Simulation summary

1. corundum (Al<sub>2</sub>O<sub>3</sub>), Ga–Ga defect pair (Ga<sub>Al</sub>–Ga<sub>Al</sub>), charge -1, spin 1/2, about C1 symmetry, nucleus: O with 2 Al at 1.79 to 1.86 Å and 2 Ga at 1.99 to 2.00 Å, 2.0 Å from the atom with the most spin: DFT-HSE06 (remark: this charge is never the stable one; the sign means little, as η is near 1) eQV_zz/h at the ¹⁷O nucleus -1.94 MHz, EFG asymmetry parameter η 1